Simulation summary

r2SCAN shifted to the HSE06 gap run on cubic F₆Fr₂PbRb (Fm3̄m, No. 225) finished: RI (long-wavelength limit) = 1.66, electronic dielectric constant = 2.77, refractive index at 589 nm = 1.53, energy at which direct absorption first reaches 1 per micrometre = 1.53 eV, calculated blueshift of the absorption onset from the bandgap = 0.10 eV, energy at which direct absorption first reaches 10 per micrometre = 1.53 eV
r2SCAN meta-GGA run on monoclinic Ni₂Rh₂Zn₃ (C2/m, No. 12) finished: incompressibility = 185 GPa